LaLuO₃(100) on a FeCo(110) substrate by r2SCAN+rVV10 (remark: this method missed its lab check) → film k-value (static, out-of-plane) 25.5
P41212 SiO2(001) on Im-3m Mo(100) by r2SCAN+rVV10 (remark: this method missed its lab check) → film k-value (static, out-of-plane) 3.86
Y₂SiO₅(201̄) on a phosphorene substrate, which rearranged by r2SCAN+rVV10 (remark: this method missed its lab check) → film k-value (static, out-of-plane) 10.9